DFT results

formula	symmetry	method	remark	heat of formation [eV atom⁻¹]
NaAg2BiBr4Cl2	P1, #1	TM	doubtful: it includes the strain energy of another functional's geometry	-0.91
Sr2HfS4	Pbam, #55	PET-OMAD-S (machine-learned potential)	-	-1.95
InSiCN	P3m1	r²SCAN	-	-0.18
SrSn2S3	I4/mmm, #139	r²SCAN	-	-1.08
Bi3S3O2	I4/mmm	DFT-LDA	doubtful: it includes the strain energy of another functional's geometry	-0.92
H4SnNCl3	R3	rVV10	doubtful: it includes the strain energy of another functional's geometry	-0.82
V2Ru	I4/mmm, #139	GGA-PBEsol	-	-0.32
LiSrP	P-6m2, #187	GGA-PBEsol	-	-0.93
Pb6SeSTe4	C2/m, #12	HSE	-	-0.49
HfCoZn	Cmcm, #63	MACE-MPA-0 (machine-learned potential)	-	-0.38
MgPtP	P-6m2, #187	SevenNet-l3i5 (machine-learned potential)	-	-0.66
AgAl	P213, #198	SevenNet-l3i5 (machine-learned potential)	-	-0.08
ScRhPtAu	Pmmm	r2SCAN+SOC	-	-0.85
ordered Ga0.8Al0.2As	Imm2, #44	PET-OMat-S (machine-learned potential)	-	-0.36
Cu2CaGeTe4	I-42m, #121	GGA-PBEsol	-	-0.34
Ba2Cl5	Ibam	r²SCAN	-	-2.47
ScPd5Al4	P4/mmm, #123	PET-OMat-S (machine-learned potential)	-	-0.87
Rb2AuF	R-3m, #166	GGA-PBEsol	-	-1.31
Cs2ThI6	P-3m1, #164	GGA-PBEsol	-	-1.62
Cu3In3SeS5	P31m, #157	SOGGA	-	-0.39
VCrPt4	Pmmm, #47	r²SCAN	doubtful	-0.44
AgCuCdGeSe3S	P1	PET-OMAD-S+D3(BJ) (machine-learned potential)	-	-0.27
Ni2GaZn	P63/mmc	DFT-LDA	doubtful: it includes the strain energy of another functional's geometry	-0.26
TaVW2	Imm2, #44	HSE	doubtful: it includes the strain energy of another functional's geometry	-0.06